Simulation summary

HSE06 hybrid DFT predicts that nitrogen substituting for oxygen next to lithium in an interstitial position in baddeleyite-type HfO2 (most stable geometry for each charge state) (remark: the pair may not be bound; not checked against measurements) has a transition level above valence band (+3/+2) of 1.40 eV, a pressure coefficient of the transition level's height above the valence band (+3/+2) of -2 meV/GPa and a pressure coefficient of the transition level's depth below the conduction band (+3/+2) of 2 meV/GPa.